First-principles data

Ta2CoNi3 [No. 166] / HSE06 (remark: doubtful: the cell and its end members may not have kept one structure) / mixing enthalpy with respect to Fd-3m TaCo2 and Fd-3m TaNi2: 64.67 meV/atom